With r2SCAN, we obtain for AlZn2Nb [P4/mmm] a resistivity times mean free path, ρλ (in the basal plane) of 17.89 10⁻¹⁶ Ω m² and a resistivity times mean free path, ρλ (along c) of 18.11 10⁻¹⁶ Ω m².
With PBEsol, we obtain for Ga2Cu2TiMg [P-3m1] a resistivity times mean free path, ρλ (in the basal plane) of 14.12 10⁻¹⁶ Ω m², a resistivity times mean free path, ρλ (along c) of 13.28 10⁻¹⁶ Ω m², a Poisson's ratio (Hill average) of 0.246, a longitudinal speed of sound in a polycrystal of 5.243 km/s, a transverse speed of sound in a polycrystal of 3.041 km/s and an elastic Debye temperature of 408.7 K.
With r2SCAN, we obtain for GaMoNbTi [P4mm] a resistivity times mean free path, ρλ (in the basal plane) of 25.50 10⁻¹⁶ Ω m² and a resistivity times mean free path, ρλ (along c) of 19.57 10⁻¹⁶ Ω m².
With r2SCAN, we obtain for Pd2TiLa [P4/mmm] a resistivity times mean free path, ρλ (in the basal plane) of 9.129 10⁻¹⁶ Ω m² and a resistivity times mean free path, ρλ (along c) of 23.16 10⁻¹⁶ Ω m².